First-principles data

formula; case; method; remark; charge state stable throughout the band gap of Si0.75Ge0.25 [e]
Si dangling bond (backed by three O) with added Br near the interface of SiO2 on Si0.75Ge0.25(110) strained to Si; at a depth of 4.3 Å in amorphous SiO2 from interface 2; HSE; "one site in one model; shallow levels aren't counted; a lower structure may be missing"; 0.00